When N on O's site in β-Ga2O3 in C2/m (threefold (two tetrahedral Ga neighbors) O site, charge -1, no free-carrier scattering, averaged over directions) is calculated with r2SCAN + T-matrix and Boltzmann transport (remark: this method missed its lab check on dopants that give free carriers; the defect's scattering is probably a little low), the 300 K lattice thermal conductivity at a defect density of 1E17 cm-3 is 18.7 W/mK, the lattice thermal conductivity κL (300 K, 1e18 defects/cm³) is 18.7 W/mK, the phonon thermal conductivity at room temperature and a defect density of 1 × 10¹⁹ cm⁻³ is 18.7 W/mK, the phonon thermal conductivity at room temperature and a defect density of 1 × 10²⁰ cm⁻³ is 18.1 W/mK and the lattice thermal conductivity at room temperature for a defect concentration of 1 × 10²¹ cm⁻³ is 14.9 W/mK.
We ran r2SCAN + T-matrix and Boltzmann transport on C at the B position in zincblende BP (charge state +1, free-carrier scattering neglected, defect concentration 1 × 10²⁰ cm⁻³) (remark: this method missed its lab check on dopants that give free carriers) and found that its lattice thermal conductivity (T = 300 K, boundary mean free path Λb = 20 nm) is 33.5 W/mK, its lattice thermal conductivity (T = 300 K, boundary mean free path Λb = 100 nm) is 101 W/mK and its lattice thermal conductivity (T = 300 K, boundary mean free path Λb = 1000 nm) is 257 W/mK.
We ran PBEsol (partly with r2SCAN force constants) + T-matrix and Boltzmann transport on interstitial Na in zinc-blende GaAs in F-43m (charge +1, no free-carrier scattering) (remark: the same calculation in r2SCAN missed its lab check on dopants that give free carriers; the defect's scattering is probably a little low) and found that its 300 K lattice thermal conductivity at a defect density of 1E17 cm-3 is 35.9 W/mK, its lattice thermal conductivity κL (300 K, 1e18 defects/cm³) is 35.8 W/mK, its phonon thermal conductivity at room temperature and a defect density of 1 × 10¹⁹ cm⁻³ is 34.6 W/mK, its phonon thermal conductivity at room temperature and a defect density of 1 × 10²⁰ cm⁻³ is 27.7 W/mK and its lattice thermal conductivity at room temperature for a defect concentration of 1 × 10²¹ cm⁻³ is 15.3 W/mK.
We ran PBEsol (partly with r2SCAN force constants) + T-matrix and Boltzmann transport on W on B's site in cubic BAs in F-43m (charge -1, W relaxed off the site, like an interstitial beside a vacancy, no free-carrier scattering, 1e20 defects/cm³) (remark: the same calculation in r2SCAN missed its lab check on dopants that give free carriers; rough, as its electronic state depends on the k-points; sensitive to a small gap between the defect's levels) and found that its κ_lat at room temperature with the defects modeled as pure mass disorder is 120 W/mK and its lattice thermal conductivity at room temperature with defect scattering from force-constant changes only is 75.6 W/mK.